DFT results

## cubic Cs4NaU3O12 (Im-3m)
DFT (r2SCAN) results
density of states at the Fermi energy: 0.48 per eV per atom

## tetragonal ZrNiRhZn (I-4m2)
DFT (r2SCAN) results
density of states at the Fermi energy: 0.34 per eV per atom

## trigonal ZrTiCS (P-3m1)
DFT (r2SCAN) results
density of states at the Fermi energy: 0.19 per eV per atom

## orthorhombic Y3SbSe2 (Immm)
r2SCAN+rVV10 results
density of states at the Fermi energy: 0.42 per eV per atom

## Nb4CoP (P4/mcc)
DFT (r2SCAN) results
density of states at the Fermi energy: 0.76 per eV per atom

## ZrV3S6 (P6322)
DFT (r2SCAN) results
density of states at the Fermi energy: 0.39 per eV per atom

## tetragonal Hf2Ru5GaSi2 (P4/mbm)
DFT (r2SCAN) results
density of states at the Fermi energy: 0.30 per eV per atom

## La3Ga2Ge3 (Cmcm)
DFT (r2SCAN) results
density of states at the Fermi energy: 0.31 per eV per atom

## cubic Mg3GaN (Pm-3m)
DFT (r2SCAN) results
density of states at the Fermi energy: 0.27 per eV per atom

## tetragonal MnCoZn (I4mm)
DFT (r2SCAN) results
density of states at the Fermi energy: 0.45 per eV per atom

## orthorhombic LaAl (Pbcm)
DFT (r2SCAN) results
density of states at the Fermi energy: 0.30 per eV per atom

## hexagonal V6Zn2C (P-62m)
DFT (r2SCAN) results
density of states at the Fermi energy: 0.81 per eV per atom

## tetragonal Y3Ag2Zn (P4/mmm)
DFT (r2SCAN) results
density of states at the Fermi energy: 0.63 per eV per atom

## Mg2Pd3Au2 (C2/m)
DFT (r2SCAN) results
density of states at the Fermi energy: 0.35 per eV per atom

## hexagonal Y3Cu2Ag3 (P-62m)
DFT (r2SCAN) results
density of states at the Fermi energy: 0.59 per eV per atom

## cubic BaSi6 (Im-3m)
DFT (r2SCAN) results
density of states at the Fermi energy: 0.28 per eV per atom

## MgZr3 (Pmmn)
DFT (r2SCAN) results
density of states at the Fermi energy: 0.83 per eV per atom

## orthorhombic CuGe2As3 (Imm2)
DFT (r2SCAN) results
density of states at the Fermi energy: 0.083 per eV per atom

## VPd9Sb2 (P4/mmm)
DFT (r2SCAN) results
density of states at the Fermi energy: 0.63 per eV per atom

## FeCo3Ga2 (P-3m1)
DFT (r2SCAN) results
density of states at the Fermi energy: 0.25 per eV per atom

## monoclinic La6GeSe2S3 (C2/m)
r2SCAN+rVV10 results
density of states at the Fermi energy: 0.39 per eV per atom

## tetragonal LaZnIn5 (P4/mmm)
DFT (r2SCAN) results
density of states at the Fermi energy: 0.37 per eV per atom

## tetragonal YbMnO4 (I4_1/amd)
r2SCAN+U results
density of states at the Fermi energy: 0.26 per eV per atom

## orthorhombic LaFeC (Fmmm)
r2SCAN+rVV10 results
density of states at the Fermi energy: 0.34 per eV per atom